{"formula": "V_O–H complex with a single H in a-InGaZnO4 (quenched at 270 K/ps)", "case": "averaged over sites", "xc": "HSE06 + transition-state theory with r2SCAN prefactors", "remark": "a learned potential made the glass; not checked against measurements; in r2SCAN it would probably ionise first at some sites", "log10 of the lowest-barrier hop's rate per second (charge +1, from H on metal to a hydroxyl, at 100 °C)": -3.4, "log10 of the lowest-barrier hop's rate per second (charge +1, from H on metal to a hydroxyl, at 250 °C)": 1.4, "log10 of the lowest-barrier hop's rate per second (charge +1, from H on metal to a hydroxyl, at 400 °C)": 4.1}